1. Cu₃Mo₁₃ (Amm2): HSE DOS within ~0.4 eV of EF 0.576 states/eV per atom
2. VSn₃Se₈ (P3̄m1), (0001) biaxial strain, ε = -1.5%: rev-vdW-DF2 average volume per atom 24 A^3/atom